compound, space group, system, method, result
Cu3Al4, C2/m, -, DFT-r2SCAN, density of states within about 0.2 eV of the Fermi level 0.331 states/eV per atom
monoclinic GeSi2O6, C2, -0.8% biaxial strain in the (001) plane, DFT-PBEsol, "energy relative to the unstrained cell 0.636 meV/atom; mean in-plane stress, positive in tension -0.610 GPa"